Q: What does hybrid DFT (HSE06) give for a substitutional vanadium atom in diamond (C)?
A: The nearest-neighbour V–C distance, charge state +1 is 1.74 Å, the displacement of V from the lattice site in charge state +1 is 0.54 Å, the nearest-neighbour V–C distance, charge state 0 is 1.78 Å, the displacement of V from the lattice site in charge state 0 is 0.06 Å, the nearest-neighbour V–C distance, charge state -1 is 1.80 Å and the displacement of V from the lattice site in charge state -1 is 0.02 Å.